DFT results

With one-shot HSE06 on r2SCAN+rVV10 orbitals and geometries, we obtain for an unsupported 6-cation-layer Hf0.5Zr0.5O2 (100) slab cleaved from the antipolar Pbca phase (1 NH3 adsorbed on each side of the slab per 27 Å² cell, Hf and Zr on alternating planes, indexed to a 10.0 × 5.2 × 5.1 Å bulk cell) (remark: not checked against measurements; the bare film is only metastable; sensitive to the arrangement of H) an ionization energy shift with respect to the bare film (referenced to the bulk band edge, average of both faces) of -2.06 eV. With LDA, we obtain for wurtzite GaN with 16.7% Mg and 16.7% Zr on the cation sublattice ((0001) layer under equibiaxial strain of -2%, one Ga32Mg8Zr8N48 special quasi-random cell, domain-wall-free polarity inversion through the h-BN-like layered structure) (remark: the same calculation in r2SCAN+rVV10 missed its lab check; real films switch at far lower fields) an intrinsic coercive field for forward switching, from the steepest slope of the energy path of 35.1 MV/cm and a backward intrinsic coercive field (maximum-slope estimate from the switching path) of 34.9 MV/cm. Calculations on the gas-phase oxidative addition of SiHCl3 to Pt(CH3)2 to form PtH(SiCl3)(CH3)2 with PW6B95-D3(BJ)//ωB97X-D3(BJ) (remark: the same calculation in ωB97M-V missed its lab check on transition metals' reaction enthalpies; a species has a lower, rearranged form; the bond is only partly broken in the product) yield a ΔH of reaction at 298 K of -94.1 kJ/mol. With r²SCAN, we obtain for P at a vacancy trap on the Ti sublattice of hexagonal Ti2AlC (P6_3/mmc) (5 Ti and 7 Al around P, one Al hop giving V_Al + Al_Ti, vacancy E_f included, relative to P in P2(g) and removed Ti in its elemental phase) (remark: not checked against measurements) a dissolution energy neglecting zero-point vibrations of 0.29 eV and an E_sol (with ZPE) of 0.29 eV.